First-principles data

| Formula | Case | Functional | In-H distance (forming bond) [Å] | BO_Mayer(In–H) of the forming bond |
|---|---|---|---|---|
| activated complex through which SiHCl<sub>3</sub> and In(CH<sub>3</sub>)<sub>3</sub> exchange ligands in the gas phase to form SiCl<sub>3</sub>CH<sub>3</sub> and InH(CH<sub>3</sub>)<sub>2</sub> | reaction path with 2S+1 = 1 | ωB97X-D3(BJ) | 2.03 | 0.20 |